Calculated properties

formula & space group & system & method & remark & result \\
\hline
WTaRuNi & Pmmm, No. 47 & - & HSE06 & - & wavenumber of the lowest-lying optical phonon at the Brillouin zone centre (negative if imaginary) 100.8 cm⁻¹ \\
In2Ga5P3As4 & R3m & - & r2SCAN+D4+SOC & doubtful: it includes the strain energy of another functional's geometry & formation energy -0.4 eV atom⁻¹ \\
Sr$_{2}$Cr$_{2}$OTe$_{2}$F$_{2}$ & I4/mmm, No. 139 & under 12 GPa & HSE06 & - & calculated band gap E$_{g}$ 0.0 eV \\
KAgO$_{2}$ & C2/c, No. 15 & +1.5% biaxial strain parallel to (001) & r²SCAN & - & static dielectric constant 6 \\